Calculated properties

[r2SCAN+rVV10] SiC₀.₄₉₃ glass (2.376 g/cm3) (remark: a learned potential made the glass): cv (harmonic, 100 K) = 0.228 J/g·K, cv (harmonic, 150 K) = 0.406 J/g·K, cv (harmonic, 200 K) = 0.553 J/g·K, cv (harmonic, 250 K) = 0.668 J/g·K, cv (harmonic, 300 K) = 0.754 J/g·K, cv (harmonic, 400 K) = 0.870 J/g·K
[r2SCAN+rVV10] amorphous Sn40In36Si24 oxide (remark: a learned potential made the glass): cv (harmonic, 100 K) = 0.172 J/g·K, cv (harmonic, 150 K) = 0.255 J/g·K, cv (harmonic, 200 K) = 0.320 J/g·K, cv (harmonic, 250 K) = 0.370 J/g·K, cv (harmonic, 300 K) = 0.408 J/g·K, cv (harmonic, 400 K) = 0.460 J/g·K
[r2SCAN+rVV10] B-Si-Ba-O glass (cation ratio B:Si:Ba = 63:20:17) (remark: a learned potential made the glass): cv (harmonic, 500 K) = 0.786 J/g·K, cv (harmonic, 600 K) = 0.844 J/g·K
[DFT-r2SCAN] non-crystalline copper-lanthanum-magnesium (64 at.% Cu, 23 at.% La and 13 at.% Mg) (remark: a learned potential made the glass): cv (harmonic, 500 K) = 0.324 J/g·K, cv (harmonic, 600 K) = 0.326 J/g·K
[r2SCAN+rVV10] Si-Ca-O glass (cation ratio Si:Ca = 66:34) (remark: a learned potential made the glass): cv (harmonic, 100 K) = 0.288 J/g·K, cv (harmonic, 150 K) = 0.440 J/g·K, cv (harmonic, 200 K) = 0.559 J/g·K, cv (harmonic, 250 K) = 0.655 J/g·K, cv (harmonic, 300 K) = 0.733 J/g·K, cv (harmonic, 400 K) = 0.848 J/g·K
[r2SCAN+rVV10] Al₄₀.₁Si₂.₆O₄₁.₃N₁₆ glass (remark: a learned potential made the glass): cv (harmonic, 500 K) = 1.01 J/g·K, cv (harmonic, 600 K) = 1.06 J/g·K
[r2SCAN+rVV10] indium-arsenic-selenium glass (9 at.% In, 34 at.% As and 57 at.% Se) (remark: a learned potential made the glass): cv (harmonic, 500 K) = 0.303 J/g·K, cv (harmonic, 600 K) = 0.305 J/g·K
[r2SCAN+rVV10] amorphous Si67Ti20Li13 oxide (remark: a learned potential made the glass): cv (harmonic, 500 K) = 0.971 J/g·K, cv (harmonic, 600 K) = 1.03 J/g·K
[r2SCAN+rVV10] Si-B-O glass (cation ratio Si:B = 74:26) (remark: a learned potential made the glass; the cells have voids): cv (harmonic, 100 K) = 0.273 J/g·K, cv (harmonic, 150 K) = 0.423 J/g·K, cv (harmonic, 200 K) = 0.552 J/g·K, cv (harmonic, 250 K) = 0.664 J/g·K, cv (harmonic, 300 K) = 0.760 J/g·K, cv (harmonic, 400 K) = 0.910 J/g·K
[DFT-r2SCAN] non-crystalline nickel-tungsten (57 at.% Ni and 43 at.% W) (remark: a learned potential made the glass; some cells are partly ordered): cv (harmonic, 100 K) = 0.136 J/g·K, cv (harmonic, 150 K) = 0.173 J/g·K, cv (harmonic, 200 K) = 0.192 J/g·K, cv (harmonic, 250 K) = 0.201 J/g·K, cv (harmonic, 300 K) = 0.207 J/g·K, cv (harmonic, 400 K) = 0.213 J/g·K
[r2SCAN+rVV10] Al-Si-O glass (cation ratio Al:Si = 75:25) (remark: a learned potential made the glass): cv (harmonic, 500 K) = 1.00 J/g·K, cv (harmonic, 600 K) = 1.06 J/g·K
[r2SCAN+rVV10] amorphous Si80Na15Zn5 oxide (remark: a learned potential made the glass): cv (harmonic, 500 K) = 0.956 J/g·K, cv (harmonic, 600 K) = 1.01 J/g·K
[r2SCAN+rVV10] Hf₁₉.₇Si₁₄.₉O₅₇.₅N₇.₈ glass (remark: a learned potential made the glass): cv (harmonic, 500 K) = 0.422 J/g·K, cv (harmonic, 600 K) = 0.442 J/g·K
[DFT-r2SCAN] amorphous W45Al25Hf15Si15 (remark: a learned potential made the glass; some cells are partly ordered): cv (harmonic, 500 K) = 0.200 J/g·K, cv (harmonic, 600 K) = 0.202 J/g·K
[r2SCAN+rVV10] Al-Y-Si-O glass (cation ratio Al:Y:Si = 54:31:15) (remark: a learned potential made the glass): cv (harmonic, 100 K) = 0.215 J/g·K, cv (harmonic, 150 K) = 0.346 J/g·K, cv (harmonic, 200 K) = 0.455 J/g·K, cv (harmonic, 250 K) = 0.542 J/g·K, cv (harmonic, 300 K) = 0.610 J/g·K, cv (harmonic, 400 K) = 0.703 J/g·K
[r2SCAN+rVV10] germanium-arsenic-selenium glass (47 at.% Ge, 16 at.% As and 37 at.% Se) (remark: a learned potential made the glass): cv (harmonic, 100 K) = 0.222 J/g·K, cv (harmonic, 150 K) = 0.270 J/g·K, cv (harmonic, 200 K) = 0.294 J/g·K, cv (harmonic, 250 K) = 0.306 J/g·K, cv (harmonic, 300 K) = 0.313 J/g·K, cv (harmonic, 400 K) = 0.321 J/g·K